{"formula": "wurtzite AlN", "case": "pair made of Ge substituting for Al and Si substituting for Al (Ge_Al–Si_Al), charge -1, spin 1/2, about Cs symmetry, nucleus: Al with 4 N at 1.83 to 1.95 Å, 3.24 Å from the atom with the most spin, mean of 2 alike", "xc": "PBEsol on HSE06 geometries", "remark": "this charge is never the stable one", "²⁷Al nuclear quadrupole coupling constant (NQCC) [MHz]": 3.46, "Voronoi spin population of the atom [electrons]": 0.006}
{"formula": "alpha-Al2O3", "case": "pair made of C substituting for O and an interstitial Cu atom (C_O–Cu_i), charge +1, spin 1, about C1 symmetry, nucleus: Al with 5 O at 1.84 to 2.04 Å and 1 C at 2.02 Å, 2.02 Å from the atom with the most spin", "xc": "DD-PBE0 on HSE06 geometries", "²⁷Al nuclear quadrupole coupling constant (NQCC) [MHz]": -9.62, "Voronoi spin population of the atom [electrons]": 0.021}